| compound | system | method | remark | r(Ge-Cl) at the TS, bond formed [Å] | r(Si-H) at the TS, bond formed [Å] | Cl-H separation at the saddle point (bond broken in the reaction) [Å] | Ge-Si separation at the saddle point (bond broken in the reaction) [Å] | lower bound for the TS imaginary mode (magnitude) [cm^-1] |
|---|---|---|---|---|---|---|---|---|
| Si0.5Ge0.5(100)-(2×1) with its dimer atoms each bearing one Cl | etch step (*Si)GeCl3 + HCl(g) → *SiH + GeCl4(g) (HCl breaking the last Ge-Si back bond; once the site has reacted with 2 Cl2), at a site where one Ge atom starts bonded to Cl at 2.17, Cl at 2.17, Cl at 2.17, Si at 2.52 Å, 1.22 nm² cell | r²SCAN+rVV10 | includes the strain of a crowded layer; one random arrangement of the alloy; the saddle covers only a later part of the step | 2.84 | 2.32 | 1.36 | 6.47 | 44 |